Calculated properties

Formula	Symmetry	Case	Functional	Remark	Change in rigid work of separation per Al atom relative to the pure crystal [eV]	Rigid-block cohesive strength estimated at the separation of maximum traction in r2SCAN [GPa]	Relative shift of the maximum traction from the pure-crystal value, estimated at the opening of maximum traction in r2SCAN [%]
Ru	P63/mmc	cleavage through a sheet of Al on Ru sites in the (0001) plane, 7.9 Al per nm² or 1 per 2 primitive cells of the plane, neutral cell, cut between atomic planes 2.13 Å apart	r2SCAN+rVV10 on r2SCAN geometries	not checked against measurements; r2SCAN probably overstates the clean faces' magnetism	-0.99	35.6	-15.3
Mo	Im-3m	cleavage through a sheet of Al on Mo sites in the (100) plane, 2.52 Al per nm² or 1 per 4 primitive cells of the plane, neutral cell, cut between atomic planes 1.58 Å apart	RPBE on rescaled r2SCAN geometries	not checked against measurements; may be of another magnetic state	-1.38	35.4	-4.8